bare α-Al2O3(0001), C atom (bonded to H and 2 C; one of 5 alike) of intact adsorbed aniline, coverage 0.73 per nm² / PBEsol ΔSCF on r2SCAN+rVV10 geometries (remark: not checked against measurements) / core-level C 1s binding-energy shift (relative to C bonded to H and 2 C in gaseous aniline, a mean over 5 such atoms) 0.77 eV
silanol-terminated SiO2 (α-cristobalite, (101) face) with 4.9 single ≡Si–OH sites per nm², C atom (in C6H15HfO3; bonded to H, O and 2 C; one of 2 alike) of the adsorbed product of the step O-Hf(OiPr)3* + H2O → O-Hf(OH)(OiPr)2* + iPrOH (earlier: Hf(OiPr)4 monomer binds at O-H and loses OiPr as iPrOH), adsorbate coverage of 0.61 per nm² / PBEsol ΔSCF on r2SCAN+rVV10 geometries (remark: not checked against measurements; the product may have lower forms) / core-level C 1s binding-energy shift (relative to C bonded to H, O and 2 C in gaseous Hf(OiPr)4) 0.19 eV
hydroxylated monoclinic HfO2(-111) surface (2.3 terminal OH/nm², 2.3 bridging OH/nm²), C atom (in C8H20N2OTa; bonded to 2 H, N and C; one of 2 alike) of the adsorbed product of the step O-Ta(NtBu)(NEt2)2* + H2O → O-Ta(NtBu)(NEt2)(OH)* + HNEt2 (earlier: Ta(NtBu)(NEt2)3 binds at O-H and loses NEt2 as HNEt2), adsorbate coverage of 0.76 per nm² / HSE06 ΔSCF on r2SCAN+rVV10 geometries (remark: not checked against measurements; the product may have lower forms) / core-level C 1s binding-energy shift (relative to C bonded to 2 H, N and C in gaseous Ta(NtBu)(NEt2)3, a mean over 6 such atoms) 0.18 eV